## AlP0.25As0.75/In0.25Ga0.75As0.3125P0.6875 heterojunction grown on GaAs0.5P0.5(001)
HSE06 with spin–orbit coupling results
barrier height for electrons going from the first layer to the second layer: 0.340 eV
barrier height for holes going from the first layer to the second layer: -0.386 eV
calculated band gap of the first layer: 1.883 eV
calculated band gap of the second layer: 1.837 eV